Simulation summary

According to PBEsol on HSE06 geometries, Mg on Ga's site next to Mn on Ga's site in wurtzite GaN (P63mc) (charge -1, spin 2, about Cs symmetry, nucleus: Ga with 4 N at 1.92 to 1.96 Å, 3.18 Å from the atom with the most spin, mean of 2 alike) (remark: the isotropic part lacks core polarization) has an isotropic hyperfine parameter a(⁶⁹Ga) of 32.9 MHz and an axial hyperfine coupling constant b of ⁶⁹Ga (with A∥ = a + 2b) of 1.92 MHz.